First-principles data

We ran PET-OMat-S (machine-learned potential) on AlCuNiTi [F-43m] and found that its isotropic aggregate VP is 6.015 km s⁻¹, its speed of sound (shear waves, polycrystal) is 3.066 km s⁻¹ and its θD from elastic constants is 433.4 K.
When Sr₂Ba₄N₃H₃ [C2/m] is calculated with GGA-PBEsol, the isotropic aggregate VP is 3.600 km s⁻¹, the speed of sound (shear waves, polycrystal) is 2.082 km s⁻¹ and the θD from elastic constants is 250.1 K.
We ran optPBE-vdW on antiperovskite SnSr₃O and found that its isotropic aggregate VP is 4.460 km s⁻¹, its speed of sound (shear waves, polycrystal) is 2.780 km s⁻¹ and its θD from elastic constants is 301.4 K.
When CoNb₃C₄ [Pm-3m] is calculated with r²SCAN, the isotropic aggregate VP is 8.489 km s⁻¹, the speed of sound (shear waves, polycrystal) is 4.943 km s⁻¹ and the θD from elastic constants is 739.0 K.